We ran DFT-r2SCAN on the (110) surface of Sr3Bi2O [Cmcm] (7.5 Å film) (remark: doubtful: the k-mesh, or the interpolation on it, may be too coarse) and found that its density of states within about 0.2 eV of the Fermi level is 0.257 states/eV per atom.
When Ag₄Au (110) [I4/mmm] (6.1 Å film) is calculated with DFT (LDA) (remark: doubtful), the density of states within about 0.2 eV of the Fermi level is 0.335 states/eV per atom.